According to r2SCAN+rVV10, the reaction Hf(NMe2)4 → C8H23HfN4* + H* (by C-H scission, on the surface's metal atoms; Hf(NMe2)4 = tetrakis(dimethylamido)hafnium) at a full inhibitor layer of aniline (bound by aniline → C6H6N* + ½ H2; 3.5 per nm²), less one molecule per cell, on tungsten (110) surface with an ordered (2×1) oxygen adlayer in three-fold hollows at half-monolayer coverage (1.70 nm² surface unit cell) has a transition-state C–H distance (reacting atoms) of 1.64 angstrom, a transition-state H–W distance (reacting atoms) of 2.12 angstrom and a transition-state C–W distance (reacting atoms) of 3.55 angstrom.